{"formula": "AuGa on a β-Ga2O3(100) substrate", "xc": "r²SCAN", "interface energy [J/m²]": 1.28}
{"formula": "ZrZn on Ge(110)", "xc": "r²SCAN", "interface energy [J/m²]": -0.57}
{"formula": "V3Si on Si(001), with segregated Mo", "xc": "r²SCAN", "interface energy [J/m²]": 1.03}
{"formula": "TiZn2 on an AlAs(001) substrate", "xc": "r²SCAN", "interface energy [J/m²]": 0.87}
{"formula": "CoSi2 on a Si(111) substrate, with Ca segregated at the interface", "xc": "r²SCAN", "interface energy [J/m²]": 0.61}
{"formula": "Fe3Si on a diamond(001) substrate", "xc": "r²SCAN", "interface energy [J/m²]": 5.12}
{"formula": "Ti3Ir on a 3C-SiC(001) substrate", "xc": "r²SCAN", "interface energy [J/m²]": 1.37}
{"formula": "Nb3Au2 on a CdTe(001) substrate", "xc": "r²SCAN", "interface energy [J/m²]": 0.97}
{"formula": "ScNi2Ga on an AlN(0001) substrate", "xc": "r²SCAN", "interface energy [J/m²]": 1.39}
{"formula": "Mo3Si on an AlGaAs2(110) substrate", "xc": "r²SCAN", "interface energy [J/m²]": 1.69}
{"formula": "TiAl on CdZnTe2(001)", "xc": "r²SCAN", "interface energy [J/m²]": 0.68}
{"formula": "Nb3Os on c-BN(110)", "xc": "r²SCAN", "interface energy [J/m²]": 3.78}
{"formula": "Hf2Pd on a Si(111) substrate", "xc": "r²SCAN", "interface energy [J/m²]": 0.27}
{"formula": "TiGa3 on a GaN(10-10) substrate", "xc": "r²SCAN", "interface energy [J/m²]": 1.45}
{"formula": "MoIr3 on an AlGaN2(0001) substrate", "xc": "r²SCAN", "interface energy [J/m²]": 1.70}
{"formula": "NbPtSi on an AlGaN2(000-1) substrate", "xc": "r²SCAN", "interface energy [J/m²]": 2.38}
{"formula": "Lu on GaSb(001)", "xc": "r²SCAN", "interface energy [J/m²]": -1.62}
{"formula": "TiPdGe on an O-terminated diamond(111) substrate", "xc": "r²SCAN", "interface energy [J/m²]": -5.83}
{"formula": "ZrNi on a 6H-SiC(0001) substrate", "xc": "r²SCAN", "interface energy [J/m²]": 1.23}
{"formula": "YSb on a BP(001) substrate", "xc": "r²SCAN", "interface energy [J/m²]": 0.95}
{"formula": "TiRu on a GaN(0001) substrate", "xc": "r²SCAN", "interface energy [J/m²]": 1.90}
{"formula": "TaPd3 on CdZnTe2(001)", "xc": "r²SCAN", "interface energy [J/m²]": 0.60}
{"formula": "Tl on a F-terminated diamond(111) substrate", "xc": "r²SCAN", "interface energy [J/m²]": -5.38}
{"formula": "Mo3Si on In2AsP(001)", "xc": "r²SCAN", "interface energy [J/m²]": 1.28}
{"formula": "MoSi2 on a N-terminated diamond(001) substrate", "xc": "r²SCAN", "interface energy [J/m²]": 4.32}
{"formula": "Ru on a ZnSe(110) substrate", "xc": "r²SCAN", "interface energy [J/m²]": 1.84}
{"formula": "Pd3Sn on InP(001)", "xc": "r²SCAN", "interface energy [J/m²]": 0.20}
{"formula": "HfSi2 on a H-terminated diamond(001) substrate", "xc": "r²SCAN", "interface energy [J/m²]": 1.75}
{"formula": "VSn2 on InGaP2(001)", "xc": "r²SCAN", "interface energy [J/m²]": 0.77}
{"formula": "HfSi on a H-terminated diamond(001) substrate", "xc": "r²SCAN", "interface energy [J/m²]": 2.22}
{"formula": "Nb3Te4 on a Si(001) substrate", "xc": "r²SCAN", "interface energy [J/m²]": 0.87}
{"formula": "Pt3Si on a CdSe(0001) substrate", "xc": "r²SCAN", "interface energy [J/m²]": 1.03}